Compound	System	Theory	Remark	Result
gaseous (CF3)2CFOCH2	-	ωB97M-V//ωB97X-D3(BJ)	not checked against measurements	EA_ad (rearranged anion structure) 2.70 eV
gaseous HfF3(C2H4)	name: (ethylene)trifluorohafnium	ωB97M-V//ωB97X-D3(BJ)	not checked against measurements	adiabatic electron affinity (AEA) 1.91 eV
gaseous ZrCl3(NCMe)	name: (acetonitrile)trichlorozirconium	ωB97M-V//ωB97X-D3(BJ)	not checked against measurements	adiabatic electron affinity (AEA) 1.72 eV
gaseous TiCl(NH2)2	name: diamidochlorotitanium	B2GP-PLYP-D3(BJ)//ωB97X-D3(BJ)	not checked against measurements; a ground state's spin is unsure	adiabatic electron affinity (AEA) 0.48 eV; first VDE of the corresponding monoanion 0.93 eV
gaseous SiCl2BrI	name: bromodichloroiodosilane	r²SCAN-D4//ωB97X-D3(BJ)	not checked against measurements	adiabatic electron affinity (AEA) 1.50 eV; first VDE of the corresponding monoanion 2.83 eV
gaseous CH3OO	name: methylperoxyl radical	ωB97M-V//ωB97X-D3(BJ)	-	adiabatic electron affinity (AEA) 1.03 eV
gaseous CF3CH2I	name: 1,1,1-trifluoro-2-iodoethane	CCSD(T)//ωB97X-D3(BJ)	not checked against measurements	adiabatic electron affinity (AEA) 1.03 eV; first VDE of the corresponding monoanion 2.64 eV
gaseous Ga(allyl)	name: (allyl)gallium	ωB97M-V//ωB97X-D3(BJ)	not checked against measurements; more diffuse functions might bind the anion more; the ion is at best metastable	EA_ad (rearranged anion structure) -0.06 eV; vertical detachment energy of the rearranged anion 0.06 eV
gaseous IrH(CO)	name: carbonylhydridoiridium	PBE0-D3(BJ)//ωB97X-D3(BJ)	not checked against measurements; includes a large, rough spin-orbit shift	adiabatic electron affinity (AEA) 1.99 eV
gaseous YI(OH)	name: hydroxoiodoyttrium	ωB97M-V//ωB97X-D3(BJ)	not checked against measurements	adiabatic electron affinity (AEA) 1.22 eV
gaseous SiCl(NEt2)	name: chloro(diethylamido)silicon	ωB97M-V//ωB97X-D3(BJ)	not checked against measurements	adiabatic electron affinity (AEA) 0.12 eV
gaseous TeHCl	name: chlorohydridotellurium	PBE0-D3(BJ)//ωB97X-D3(BJ)	this method's mean absolute error is over its lab check's limit	adiabatic electron affinity (AEA) 1.74 eV
gaseous Si(CF3)2	name: bis(trifluoromethyl)silicon	PBE0-D3(BJ)//ωB97X-D3(BJ)	this method's mean absolute error is over its lab check's limit	adiabatic electron affinity (AEA) 2.46 eV
gaseous IrCl3(NH2)	name: amidotrichloroiridium	PBE0-D3(BJ)//ωB97X-D3(BJ)	not checked against measurements; a ground state's spin is unsure	adiabatic electron affinity (AEA) 3.69 eV; first VDE of the corresponding monoanion 3.84 eV
gaseous Ni(CO)2(OH2)	name: aquadicarbonylnickel	ωB97M-V//ωB97X-D3(BJ)	not checked against measurements; the double hybrid and the other functionals disagree	adiabatic electron affinity EA_ad (anion fragments into a weakly bound complex) 0.40 eV; vertical detachment energy (VDE) of the anion as a loosely bound fragment complex 1.10 eV
gaseous Cu(nacnac)(NH3)	name: ammine(N,N'-dimethyl-2,4-pentanediiminato)copper	ωB97M-V//ωB97X-D3(BJ)	not checked against measurements; the ion is at best metastable; a dipole-bound anion wouldn't show in this basis	adiabatic electron affinity EA_ad (anion fragments into a weakly bound complex) -0.65 eV
gaseous SiH2Me	name: dihydrido(methyl)silicon	ωB97M-V//ωB97X-D3(BJ)	-	adiabatic electron affinity (AEA) 1.17 eV
gaseous AlCl3(PMe3)	name: trichloro(trimethylphosphine)aluminium	ωB97M-V//ωB97X-D3(BJ)	not checked against measurements; the ion is at best metastable; a dipole-bound anion wouldn't show in this basis	adiabatic electron affinity EA_ad (anion fragments into a weakly bound complex) 0.00 eV
gaseous Ni(CO)3(thf)	name: tricarbonyl(tetrahydrofuran)nickel	B2GP-PLYP-D3(BJ)//ωB97X-D3(BJ)	not checked against measurements; spin-contaminated	adiabatic electron affinity EA_ad (anion fragments into a weakly bound complex) 0.41 eV; vertical detachment energy (VDE) of the anion as a loosely bound fragment complex 1.17 eV
gaseous TeOCl	name: chlorooxotellurium	r²SCAN-D4//ωB97X-D3(BJ)	this method's mean absolute error is over its lab check's limit; a ground state's spin is unsure	adiabatic electron affinity (AEA) 2.05 eV
gaseous GeH2MeCl	name: chloro(methyl)germane	CCSD(T)//ωB97X-D3(BJ)	not checked against measurements; the ion is at best metastable; a dipole-bound anion wouldn't show in this basis	adiabatic electron affinity (AEA) -0.12 eV
gaseous SiH2F2	name: difluorosilane	PBE0-D3(BJ)//ωB97X-D3(BJ)	this method's mean absolute error is over its lab check's limit; the ion is at best metastable	adiabatic electron affinity (AEA) -0.67 eV
gaseous NbF4(CO)	name: carbonyltetrafluoroniobium	ωB97M-V//ωB97X-D3(BJ)	not checked against measurements	adiabatic electron affinity (AEA) 2.07 eV
gaseous BO2	name: boron dioxide	B2GP-PLYP-D3(BJ)//ωB97X-D3(BJ)	-	adiabatic electron affinity (AEA) 4.48 eV